Calculated properties

non-crystalline Ga-Zn oxide of metal composition Ga:Zn = 2:1, O atom (bonded to 2 Ga and 1 Zn; to 2 Ga and 2 Zn without the defect; 3.46 Å from the defect) at interstitial H (charge -1; as H on metal; nearest metals Ga at 1.5 Å, Ga at 3.3 Å, Zn at 3.3 Å, Ga at 3.3 Å and Ga at 3.4 Å) / LAK on r2SCAN geometries (remark: such values missed their lab check; a learned potential made the glass; usually not the lowest form at this charge; includes a lasting rearrangement of the glass) / ¹⁷O NMR quadrupolar coupling parameter C_Q: 6.01 MHz
a-InGaZnO (In:Ga:Zn = 4:1:1), O atom (bonded to 2 In and 1 Ga; 3.76 Å from the defect) at interstitial H (charge +1; as a hydroxyl; nearest metals Ga at 2.7 Å, In at 2.7 Å, In at 2.8 Å, In at 2.9 Å and In at 3.0 Å) / LAK on r2SCAN geometries (remark: such values missed their lab check; a learned potential made the glass; includes a lasting rearrangement of the glass) / ¹⁷O NMR quadrupolar coupling parameter C_Q: 3.42 MHz
amorphous In-Ga-Zn oxide (In:Ga:Zn = 1:2:1), O atom (bonded to 2 Ga; to 1 In and 2 Ga without the defect; 1.99 Å from the defect) at interstitial H (charge -1; as a hydroxyl; nearest metals Zn at 2.5 Å, Ga at 2.5 Å, Ga at 2.6 Å, Zn at 2.9 Å and Ga at 3.1 Å) / LAK on r2SCAN geometries (remark: such values missed their lab check; a learned potential made the glass; it may ionize in a larger cell; metals trap two of the electrons, and in HSE06 such forms are almost never as stable as charge +1; includes a lasting rearrangement of the glass) / ¹⁷O NMR quadrupolar coupling parameter C_Q: -5.53 MHz
non-crystalline Ga-Zn oxide of metal composition Ga:Zn = 1:1, O atom (bonded to 1 Ga and 2 Zn; 2.69 Å from the defect) at an O vacancy with one H 4.0 Å away (charge -1; as H on metal; the missing O was bonded to 2 Ga and 2 Zn; the metals nearest to the vacant site are Ga at 1.3 Å, Zn at 1.8 Å, Zn at 2.1 Å, Zn at 3.2 Å and Zn at 3.4 Å) / HSE06 on r2SCAN geometries (remark: such values missed their lab check; a learned potential made the glass; metals trap two of the electrons) / ¹⁷O NMR quadrupolar coupling parameter C_Q: 4.93 MHz
non-crystalline Ga-Zn oxide of metal composition Ga:Zn = 5:1, O atom (bonded to 3 Ga at 1.80 to 1.92 Å), melt-quench model no. 3, without defects / HSE06 on r2SCAN geometries (remark: such values missed their lab check; a learned potential made the glass) / ¹⁷O NMR quadrupolar coupling parameter C_Q: 5.59 MHz
non-crystalline In-Ga oxide of metal composition In:Ga = 2:1, O atom (bonded to 2 In and 1 Ga; 3.64 Å from the defect) at interstitial H (charge -1; as H on metal; nearest metals In at 1.8 Å, Ga at 2.5 Å, Ga at 2.8 Å, Ga at 2.9 Å and Ga at 3.0 Å) / DFT-r2SCAN (remark: such values missed their lab check; a learned potential made the glass; usually not the lowest form at this charge; includes a lasting rearrangement of the glass) / ¹⁷O NMR quadrupolar coupling parameter C_Q: 5.12 MHz / electric field gradient asymmetry parameter: 0.19
low-density amorphous structure of InGaZnO$_{4}$ at 5.53 grams per cubic centimetre, O atom (bonded to 1 In and 2 Ga; 3.35 Å from the defect) at an O vacancy with one H 2.7 Å away (charge -1; as H on metal; the missing O was bonded to 2 In and 1 Zn; the metals nearest to the vacant site are Zn at 1.7 Å, In at 1.7 Å, In at 2.3 Å, Zn at 3.2 Å and In at 3.3 Å) / DFT-r2SCAN (remark: such values missed their lab check; a learned potential made the glass; metals trap two of the electrons, and in HSE06 such forms are almost never as stable as charge +1) / ¹⁷O NMR quadrupolar coupling parameter C_Q: 3.81 MHz / electric field gradient asymmetry parameter: 0.23
a-InGaZnO (In:Ga:Zn = 1:3:2), O atom (bonded to 1 In, 1 Ga and 2 Zn; 3.16 Å from the defect) at interstitial H (charge -1; as H on metal; nearest metals Ga at 1.6 Å, Zn at 1.8 Å, Ga at 3.1 Å, In at 3.2 Å and Ga at 3.3 Å) / LAK on r2SCAN geometries (remark: such values missed their lab check; a learned potential made the glass; usually not the lowest form at this charge) / ¹⁷O NMR quadrupolar coupling parameter C_Q: -2.07 MHz
a-InGaZnO (In:Ga:Zn = 5:1:6), O atom (bonded to 2 In, 1 Ga and 1 Zn; 3.50 Å from the defect) at two interstitial H from a split H2 (charge 0; as one H on metal and a hydroxyl; the metals nearest to either H are Zn at 1.7 Å, Zn at 1.8 Å, In at 2.7 Å, Zn at 2.7 Å and Zn at 2.7 Å) / HSE06 on r2SCAN geometries (remark: such values missed their lab check; a learned potential made the glass; the sign means little, as η is near 1) / ¹⁷O NMR quadrupolar coupling parameter C_Q: 1.91 MHz
amorphous In-Ga oxide (In:Ga = 1:2), O atom (bonded to 3 Ga at 1.84 to 2.00 Å), defect-free, quenched sample 5 / DFT-r2SCAN (remark: such values missed their lab check; a learned potential made the glass) / ¹⁷O NMR quadrupolar coupling parameter C_Q: 5.13 MHz / electric field gradient asymmetry parameter: 0.27
a-InGaZnO (In:Ga:Zn = 1:3:6), O atom (bonded to 1 In and 2 Ga at 1.82 to 2.12 Å), melt-quench model no. 6, without defects / DFT-r2SCAN (remark: such values missed their lab check; a learned potential made the glass) / ¹⁷O NMR quadrupolar coupling parameter C_Q: 4.89 MHz / electric field gradient asymmetry parameter: 0.46
amorphous In-Ga-Zn oxide (In:Ga:Zn = 3:2:1), O atom (bonded to 2 In and 1 Ga; 3.13 Å from the defect) at an O vacancy (charge +2; the missing O was bonded to 1 In and 2 Ga; nearest metals Ga at 1.7 Å, In at 2.3 Å, Ga at 2.9 Å, Ga at 3.0 Å and In at 3.5 Å) / HSE06 on r2SCAN geometries (remark: such values missed their lab check; a learned potential made the glass) / ¹⁷O NMR quadrupolar coupling parameter C_Q: 4.87 MHz
non-crystalline In-Zn oxide of metal composition In:Zn = 1:1, O atom (neighbours Zn at 1.93 Å (which has 4 O), In at 2.03 Å (4 O), Zn at 2.05 Å (5 O), Zn at 2.08 Å (4 O); 2.42 Å from the defect) at an O vacancy (charge +2; the missing O was bonded to 2 In and 2 Zn; nearest metals In at 2.4 Å, In at 2.7 Å, Zn at 2.7 Å, Zn at 2.7 Å and Zn at 2.7 Å) / DFT-r2SCAN (remark: such values missed their lab check; a learned potential made the glass) / ¹⁷O NMR quadrupolar coupling parameter C_Q: 2.42 MHz / electric field gradient asymmetry parameter: 0.80
a-InGaZnO (In:Ga:Zn = 2:3:1), O atom (bonded to 1 In and 2 Ga; 3.39 Å from the defect) at an O vacancy (charge 0; the missing O was bonded to 2 In, 1 Ga and 1 Zn; nearest metals In at 1.9 Å, Ga at 2.2 Å, Zn at 2.4 Å, In at 2.8 Å and Ga at 3.5 Å) / HSE06 on r2SCAN geometries (remark: such values missed their lab check; a learned potential made the glass) / ¹⁷O NMR quadrupolar coupling parameter C_Q: 6.31 MHz
non-crystalline In-Zn oxide of metal composition In:Zn = 1:5, O atom (bonded to 4 Zn at 1.93 to 2.03 Å), melt-quench model no. 3, without defects / DFT-r2SCAN (remark: such values missed their lab check; a learned potential made the glass) / ¹⁷O NMR quadrupolar coupling parameter C_Q: 3.00 MHz / electric field gradient asymmetry parameter: 0.37
non-crystalline In-Zn oxide of metal composition In:Zn = 1:2, O atom (bonded to 2 In and 2 Zn at 2.00 to 2.18 Å), melt-quench model no. 6, without defects / DFT-r2SCAN (remark: such values missed their lab check; a learned potential made the glass) / ¹⁷O NMR quadrupolar coupling parameter C_Q: -3.27 MHz / electric field gradient asymmetry parameter: 0.67
non-crystalline In-Zn oxide of metal composition In:Zn = 5:1, O atom (bonded to 3 In at 2.03 to 2.12 Å), melt-quench model no. 7, without defects / DFT-r2SCAN (remark: such values missed their lab check; a learned potential made the glass) / ¹⁷O NMR quadrupolar coupling parameter C_Q: 4.77 MHz / electric field gradient asymmetry parameter: 0.55
amorphous Ga-Zn oxide (Ga:Zn = 1:2), O atom (bonded to 2 Ga and 1 Zn; 3.58 Å from the defect) at an O vacancy holding one H (charge +1; as H on metal; the missing O was bonded to 1 Ga and 2 Zn; nearest metals Ga at 1.7 Å, Zn at 1.9 Å, Zn at 3.3 Å, Zn at 3.3 Å and Ga at 3.3 Å) / LAK on r2SCAN geometries (remark: such values missed their lab check; a learned potential made the glass) / ¹⁷O NMR quadrupolar coupling parameter C_Q: 4.41 MHz
amorphous Ga-Zn oxide (Ga:Zn = 1:5), O atom (bonded to 1 Ga and 3 Zn; 3.00 Å from the defect) at an O vacancy holding one H (charge -1; as H on metal; the missing O was bonded to 2 Ga and 1 Zn; nearest metals Ga at 1.4 Å, Ga at 1.6 Å, Zn at 1.7 Å, Zn at 3.2 Å and Zn at 3.3 Å) / HSE06 on r2SCAN geometries (remark: such values missed their lab check; a learned potential made the glass; it may ionize in a larger cell; metals trap two of the electrons, and in HSE06 such forms are almost never as stable as charge +1) / ¹⁷O NMR quadrupolar coupling parameter C_Q: -2.01 MHz
non-crystalline In-Zn oxide of metal composition In:Zn = 2:1, O atom (bonded to 2 In and 1 Zn at 1.94 to 2.04 Å), melt-quench model no. 8, without defects / HSE06 on r2SCAN geometries (remark: such values missed their lab check; a learned potential made the glass) / ¹⁷O NMR quadrupolar coupling parameter C_Q: 5.66 MHz
a-InGaZnO (In:Ga:Zn = 3:1:1), O atom (bonded to 3 In; 3.71 Å from the defect) at an O vacancy with one H 2.2 Å away (charge -1; as H on metal; the missing O was bonded to 4 In; the metals nearest to the vacant site are In at 1.8 Å, In at 2.0 Å, In at 2.4 Å, In at 2.6 Å and In at 3.7 Å) / LAK on r2SCAN geometries (remark: such values missed their lab check; a learned potential made the glass; it may ionize in a larger cell; metals trap two of the electrons, and in HSE06 such forms are almost never as stable as charge +1) / ¹⁷O NMR quadrupolar coupling parameter C_Q: 4.77 MHz
amorphous Ga$_{2}$O$_{3}$, O atom (bonded to 3 Ga at 1.85 to 1.89 Å) (the higher in coupling of 2 such), melt-quench model no. 8, without defects / HSE06 on r2SCAN geometries (remark: such values missed their lab check; a learned potential made the glass) / ¹⁷O NMR quadrupolar coupling parameter C_Q: 6.60 MHz
non-crystalline In-Ga oxide of metal composition In:Ga = 1:1, O atom (bonded to 2 In and 1 Ga; 3.52 Å from the defect) at an O vacancy (charge 0; the missing O was bonded to 2 In and 2 Ga; nearest metals In at 2.0 Å, Ga at 2.0 Å, Ga at 2.4 Å, In at 2.9 Å and In at 3.4 Å) / DFT-r2SCAN (remark: such values missed their lab check; a learned potential made the glass) / ¹⁷O NMR quadrupolar coupling parameter C_Q: 6.15 MHz / electric field gradient asymmetry parameter: 0.01
a-InGaZnO (In:Ga:Zn = 1:1:2), O atom (bonded to 2 Ga and 1 Zn; 3.70 Å from the defect) at interstitial H (charge -1; as a hydroxyl; nearest metals Ga at 2.3 Å, Zn at 2.5 Å, Ga at 2.5 Å, Ga at 2.8 Å and Zn at 3.0 Å) / DFT-r2SCAN (remark: such values missed their lab check; a learned potential made the glass; metals trap two of the electrons, and in HSE06 such forms are almost never as stable as charge +1; includes a lasting rearrangement of the glass) / ¹⁷O NMR quadrupolar coupling parameter C_Q: 5.19 MHz / electric field gradient asymmetry parameter: 0.40